First-principles data

r2SCAN meta-GGA gives Se substituting for Cl (SeCl) in PtFr2Cl6 (space group Fm-3m) (substituted fraction x = 1/24) a substitution energy of 2.29 eV.

DFT-LDA predicts that a neutral Ca vacancy (next to 6 Ca, 2 Sn and 6 Zn) in Ca6Zn5Sn (space group Immm) (24-atom cell) has a density of states N(E) averaged over approximately EF ± 0.4 eV of 0.620 states/eV per atom.

r2SCAN meta-GGA predicts that Ag substituting for Cd (AgCd) in ordered Mg0.5Cd0.25Zn0.25O (space group I-42m) (substituted fraction x = 1/8) has a total spin moment ms of the cell of 1 Bohr magnetons and a highest spin magnetic moment among all atomic sites of 0.288 Bohr magnetons.

r2SCAN meta-GGA gives Ga substituting for Se (GaSe) in YSeO3F (space group P2_1/c) (substituted fraction x = 1/4) an a-axis length of 6.742 angstrom, a lattice parameter b of 6.790 angstrom, a c-axis lattice parameter of 7.163 angstrom, a doped-site bond distance d_avg, averaged over the 3 nearest neighbours of 1.770 angstrom and a relative change in volume per atom of -0.171 %.

r2SCAN meta-GGA predicts that Pb2SeTe (space group Imma) has a formation enthalpy of -0.58 eV/atom.

r2SCANh predicts that Al substituting for Ge (AlGe) in NaGeSbO5 (space group C2/c) (substituted fraction x = 1/6) has a calculated largest spacing between adjacent energy levels near the Fermi level of 3.549 eV, a calculated HOMO-LUMO gap of 0.293 eV, a total spin moment ms of the cell of 1 Bohr magnetons and a highest spin magnetic moment among all atomic sites of 0.229 Bohr magnetons.

PBE0 predicts that W substituting for Mo (W_Mo) in Mo2VTiO10 (space group P4) (substituted fraction x = 1/4) (remark: doubtful) has a calculated largest spacing between adjacent energy levels near the Fermi level of 3.491 eV.

MACE-MPA-0 (machine-learned potential) predicts that Nb substituting for Ta (NbTa) in Pd9Ta2Te (space group P4/mmm) (substituted fraction x = 1/4) has a substitution energy of 0.25 eV.